DFT results

monoclinic AgCuIn2Se2S2 (No. 5), superlattice with a 1 + 1 repeat / DFT (LDA) / cell volume per atom: 23.0 A^3/atom